Task: estimate the HSE06 result for P<sub>S</sub> (site 1 of 2) in a sheet of Zr<sub>3</sub>S<sub>5</sub>Te (1 in every 20 substituted).
Answer: work function Φ 6.23 eV

Task: estimate the r2SCAN result for the (100) surface plane of Ti<sub>3</sub>SnC in P4/mbm, #127 (8.9 Å thick).
Answer: work function Φ 2.87 eV